Simulation summary

zirconium dioxide (ZrO2) [P21/c, no. 14], baddeleyite structure, axes a < b < c, β = 99°, in tension along [010], other stresses relaxed
functional: r²SCAN
lateral strain normal to both the tensile axis and [100] at 11.2% elongation: -2.6 %
lateral strain normal to both the tensile axis and [100] at 11.6% elongation: -2.5 %
lateral strain normal to both the tensile axis and [100] at 11.9% elongation: -2.1 %

rutile tin dioxide, Mo substitutional on Sn (MoSn), charge +1, spin 1/2, about D2h symmetry, nucleus: Mo with 6 O at 1.94 to 1.99 Å, part of the defect and with the most spin
functional: DD-PBE0 on HSE06 geometries
remark: transition-metal guests' couplings missed their lab check; the orbital term is left out, and may be large
isotropic ⁹⁵Mo hyperfine coupling a: 67.5 MHz
anisotropic ⁹⁵Mo hyperfine constant b (A∥ = a + 2b): 34.3 MHz

rhodium silicide (RhSi) [Pnma, no. 62], free-standing (001) slab, 1.28 nm thick,, 16 atomic layers, both faces Si-terminated and cut 0.93 Å above the next Rh layer, 300 K, current along [010]
functional: r²SCAN
remark: not checked against measurements
width-normalized ballistic conductance at ΔEF = -0.2 eV: 6.32 G₀/nm
width-normalized ballistic conductance at ΔEF = -0.1 eV: 7.07 G₀/nm
width-normalized ballistic conductance at ΔEF = +0.1 eV: 9.74 G₀/nm
width-normalized ballistic conductance at ΔEF = +0.2 eV: 11.4 G₀/nm

A-lanthana, O–Al complex (O_{i}–Al_{La}), charge +1, spin 1/2, about C1 symmetry, nucleus: La with 7 O at 2.34 to 2.72 Å, 4.79 Å from the atom with the most spin
functional: r2SCAN on HSE06 geometries
N↑ − N↓ in the atom's Voronoi cell: 0.006 electrons

low-cristobalite SiO2 (101) facet terminated by single silanols at 4.9/nm², O atom (in a molecule with no bond to the surface; bonded to B and C; accepting an H bond from O; one of 3 alike) of intact adsorbed B(OEt)3, coverage 0.61 per nm²
functional: PBEsol ΔSCF on r2SCAN+rVV10 geometries
remark: not checked against measurements
core-level O 1s binding-energy shift (relative to O bonded to B and C in gaseous B(OEt)3): 0.86 eV

free-standing single-layer hexagonal BN, one impact of a neutral 25 eV F atom, incident along the normal, on a line that passes 0.71 Å from B at the top and 0.73 Å from N at the top, slab at 0 K, depths below the host's highest atom, negative above it
functional: r2SCAN molecular dynamics
remark: one trajectory, not a mean
rise in potential energy 49.5 fs into the simulation: 16.11 eV
rise in potential energy 76.5 fs into the simulation: 12.13 eV
rise in potential energy 134.2 fs into the simulation: 13.07 eV
rise in potential energy 226.3 fs into the simulation: 11.38 eV
rise in potential energy 303.9 fs into the simulation: 5.83 eV
rise in potential energy 416.8 fs into the simulation: 6.96 eV

amorphous SiO2 with an amorphous Al2O3 overlayer, O atom (bonded to 1 H at 1.05 Å and 2 Al at 1.77 to 1.81 Å; bonded to the added H; 0.6 Å into the amorphous Al2O3 from the interface) at an O vacancy with added H (charge +3; 0.6 Å into the amorphous Al2O3 from the interface) in a stack
functional: r2SCAN ΔSCF on HSE06 geometries
remark: atoms' shifts narrowly missed their lab check; one small model of the interface; includes a wider rearrangement of the stack; atoms move off their sites; the passivant doesn't stay bonded at the defect
ΔEB(O 1s) referenced to the average line position inside the a-Al2O3 layer without the defect: 3.52 eV

sapphire (aluminum oxide), Y–Ca complex (YAl–CaAl), charge 0, spin 1/2, about C1 symmetry, nucleus: O with 3 Al at 1.87 to 1.98 Å and 1 Ca at 2.47 Å, with the most spin
functional: r2SCAN on HSE06 geometries
remark: in a test radical the isotropic part was over 25% off the all-electron value
Fermi contact hyperfine coupling a_iso of ¹⁷O: -76.0 MHz
¹⁷O anisotropic hfi parameter (A∥ − a)/2: -87.5 MHz